Computed values

Calculations on the reaction O-H* + WCl5 → O-WCl4* + HCl at a full inhibitor layer of (dimethylamino)trimethylsilane (bound by SiMe3(NMe2) + H* → SiC3H9* + C2H7N; 2.7 per nm²) on amorphous Al$_2$O$_3$ with 7.2 OH per 100 Å² of surface (1.11 nm² cell) with optB88-vdW//r2SCAN+rVV10 (remark: not checked against measurements; from a constrained structure, not a true saddle; one patch of a glass that a learned potential made; the slab has a lower form) yield a transition-state energy relative to the separated reactants of 0.57 eV, a transition-state energy relative to the adsorbed state of 1.45 eV and a change in transition-state energy on inhibition, inhibited minus uninhibited, most favourable site on each surface of 1.98 eV. With optB88-vdW//r2SCAN+rVV10, we obtain for the reaction [O]* + Mo(CO)6 → [O]Mo(CO)5* + CO at a full inhibitor layer of CF3COOH (bound by CF3COOH → C2OF3* + O* + ½ H2; 3.9 per nm²) on Mo(110) (clean surface) (1.54 nm² cell) (remark: not checked against measurements) a transition-state energy relative to the separated reactants of 1.44 eV, a transition-state energy relative to the adsorbed state of 2.19 eV, an energy of the adsorbed products relative to the separated reactants of 0.60 eV and a ΔE$_r$ for non-interacting reactants going to non-interacting products of 0.74 eV. Calculations on the reaction Si-H + HCl → Si-Cl + H2 of one molecule with one Si-H bond in hydrogenated amorphous silicon carbide (a-SiC:H, 42 at.% H, Si$_{40}$C$_{44}$H$_{60}$ cell) (at one 1.49 Å bond picked for a low transition state and for a low product, with the attacked Si bonded to 1 H and 3 C, and the leaving H to 1 Si) with rev-vdW-DF2 on r2SCAN+rVV10 geometries (remark: barely checked against measurements; the glass is a bond-switching model; probably about 0.2 eV too low, to judge by coupled cluster on molecules) yield a reaction barrier measured from the free molecule and the empty glass of 0.67 eV and a reaction barrier measured from the molecule's most stable state beside the bond of 0.56 eV. Calculations on the reaction [C5H8O2]H* + RuO4 → [C5H8O2]ORuO2(OH)* at a full inhibitor layer of pivalic acid (bound by tBuCOOH + OH* → C5H9O2* + H2O; 2.8 per nm²) on amorphous SiO2 with 4.1 OH per nm² (1.45 nm² cell) with r2SCAN+rVV10 (remark: not checked against measurements; one patch of a glass that a learned potential made; the slab has a lower form) yield a transition-state energy relative to the separated reactants of 0.91 eV, a transition-state energy relative to the adsorbed state of 1.48 eV and an energy of the adsorbed products relative to the separated reactants of -1.20 eV.